Simulation summary

DFT (LDA) run on bulk Janus 3R-MoSSe, freestanding sheet, 2 layers (remark: doubtful) finished: EA = 4.96 eV
DFT-PBEsol run on ZrO2 (Pca21), (100) surface, 7.9 Å film finished: EA = 3.75 eV; vs experiment: ZrO2 (phase not stated): electron affinity 2.4 eV
RPBE run on alpha-quartz SiO2 (P3_221), (0001) surface, 9.1 Å film finished: EA = 4.13 eV; vs experiment: SiO2 (phase not stated): electron affinity 0.9 eV
DFT-PBE run on BaSrO2 (R-3m), (11-20) surface, 7.6 Å film finished: EA = 1.22 eV
DFT-PBE run on fluorite-type SrF2, (110) surface, 14.3 Å film finished: EA = 0.92 eV
HSE06+D3(BJ) run on zinc-blende InAs (F-43m), (110) surface, 13.1 Å film finished: EA = 4.16 eV; vs experiment: electron affinity 4.9 eV (single crystal, (110) face, photoelectric threshold minus gap)
PBE+D3(BJ) run on Mg2ZnCl6 (C2/m), sheet, 1 layer finished: EA = 2.97 eV
DFT-PBE run on Sc2TiSiO7 (Cm), (010) surface, 8.6 Å film finished: EA = 2.37 eV
DFT-PBEsol run on c-BP, (110) surface, 11.2 Å film finished: EA = 5.42 eV
DFT (LDA) run on CaFI (P6_3/mmc), (11-20) surface, 11.0 Å film finished: EA = 1.94 eV
r²SCAN+D4 run on α-quartz BeF2 (P3121), (0001) surface, 12.2 Å film finished: EA = 2.24 eV
HSE03 run on GaAl4P5 (R3m), (11-20) surface, 5.8 Å film finished: EA = 5.06 eV